Calculated properties

crystal & symmetry & method & shear modulus [GPa] & modulus of elasticity [GPa] \\
\hline
SnRaAs$_2$ & I4/mcm, No. 140 & r2SCAN+rVV10 & 27 & 67 \\
C$_{16}$H$_{17}$O$_2$N & P2$_1$, No. 4 & r2SCAN+D4 & 6 & 14 \\
Hf2Ta2GaC3 & R-3m & r2SCAN meta-GGA & 125 & 313 \\
SnBe$_2$Ge$_2$As$_2$Te & P$\bar{4}$m2, No. 115 & r2SCAN+rVV10 & 45 & 111 \\
CaBaSiO$_4$ & P3, No. 143 & r2SCAN meta-GGA & 42 & 110 \\
HfLa$_2$O$_5$ & Pnma, No. 62 & r2SCAN meta-GGA & 55 & 143 \\
LiGeO$_2$F & C2/m, No. 12 & r2SCAN+rVV10 & 42 & 112 \\
TaAuO$_4$ & P2/c, No. 13 & r2SCAN meta-GGA & 61 & 162 \\